Simulation summary

According to HSE06 ΔSCF on r2SCAN geometries, a Li–Ti defect pair (Li$_{i}$–Ti$_{Hf}$) in monoclinic hafnium dioxide (charge +1, atom: Li with 5 O at 1.84 to 2.13 Å, 1 Ti at 2.37 Å and 2 Hf at 2.65 to 2.84 Å, part of the defect) (remark: such values missed their lab check, which had only other elements) has a core-level Li 1s binding-energy shift (relative to Li on Hf's site at charge -3) of 0.95 eV.